DFT results

formula  space group  system  theory  remark  highest zone-center phonon frequency [cm⁻¹]
TiMo2Ru  No. 216  9 GPa  N12  without LO-TO splitting  247